Calculated properties

formula, case, method, remark, "baseline mean ICOHP per surviving Ga–As back bond, prior to modification, surface Ga that goes on to bond 1 added Cl [eV]", "mean ICOHP of the intact Ga–As back bonds after modification, for surface Ga bonded to 1 added Cl [eV]"
"initially bare GaAs(110), after adsorbing 13.3 Cl per nm²", 1.35 nm² cell, r2SCAN+rVV10, "a rebuilt layer, which a real surface needn't reach; from a provisional projection", -4.89, -4.80